Computed values

With HSE06+D3(BJ), we obtain for a V_S carrying 2 extra F atoms near the amorphous HfO$_{2}$/single-layer WS$_{2}$ interface (at a depth of 1.5 Å in single-layer WS$_{2}$ from interface 1) (remark: one site in one model; shallow levels aren't counted; includes a wider rearrangement of the stack) a stable charge state with the Fermi level at the VBM of monolayer WS$_{2}$ of 2 e and a lowest-energy charge state when the Fermi level is at the conduction band edge of the WS$_{2}$ monolayer of -2 e.